Calculated properties

Calculations on F⁻ production by DEA to gas-phase CH₂FCH₂F with CH₂FCH₂ as the neutral fragment (parent molecule: 1,2-difluoroethane) with r²SCAN-D4//ωB97X-D3(BJ) (remark: not checked against measurements) yield an E_th (thermochemical, 0 K) of 1.30 eV.
Calculations on an adatom of Se on the Se face on free-standing monolayer WSSe (Janus 2H) with r²SCAN+rVV10 (remark: such values missed their lab check) yield a (0/-) acceptor level above the valence band of 2.03 eV, a (0/-) acceptor level below the conduction band of -0.18 eV and a position of the 0/-1 defect transition level relative to E_vac of -3.63 eV.
With r²SCAN+rVV10, we obtain for ZrO₂ (polar orthorhombic, Pca2_1) co-doped with Gd on 6.25% and Sc on 6.25% of cation sites, with charge-compensating vacancies on 3.12% of the O sublattice (zero stress, single Zr₂₈Gd₂Sc₂O₆₂ SQS, single domain, axis 1 ∥ long axis, axis 3 ∥ P (fluorite reference)) (remark: not checked against measurements; a more distorted form of the stress-free polar phase is lower) an elastic constant C44 of 72 GPa, an elastic constant C55 of 67 GPa and an elastic constant C66 of 97 GPa.
With LDA, we obtain for the perovskite modification of LaYO₃ (Pnma structure fully optimized at 0 GPa, pseudocubic axes chosen so that a ≤ b ≤ c) (remark: the same calculation in r2SCAN+rVV10 missed its lab check) a frequency of the a-polarised soft phonon of 137 cm⁻¹, a frequency of the b-polarised soft phonon of 137 cm⁻¹, a soft phonon frequency for polarization along c of 68 cm⁻¹, a relative weight of the soft mode in the phonon part of the permittivity (E ∥ a) of 0.28, a fractional soft-mode contribution to ε_ion along b of 0.28 and a fractional soft-mode contribution to ε_ion along c of 0.81.